Simulation summary

RbCs₂Ge₂Br₇ [C2/m, #12], point defect Hᵢ by r2SCAN+rVV10 with HSE06 band edges => unpaired electrons (charge +1) 0.00, unpaired electrons (charge 0) 1, unpaired electrons (charge -1) 0.00
Zr₃Ba₄O₁₀ [I4/mmm, #139], point defect V_Ba, 4e site (0, 0, 0.3) by r2SCAN with HSE06 band edges (remark: further charges may be stable) => unpaired electrons (charge +2) 0.00, unpaired electrons (charge -1) 1, unpaired electrons (charge -2) 0.00
TlSbP₂S₆ [P2₁, #4], point defect O_S, Wyck. 2a, frac. coords. 0.33 0.42 0.0 by r2SCAN+rVV10 with HSE06 band edges (remark: further charges may be stable) => unpaired electrons (charge +1) 1, unpaired electrons (charge 0) 0.00
C12H18Br4 [Cc], Br vacancy, site 4a at 0.36 0.02 0.31 by r2SCAN+rVV10 with HSE06 band edges => unpaired electrons (charge +1) 0.00, unpaired electrons (charge 0) 1, unpaired electrons (charge -1) 0.00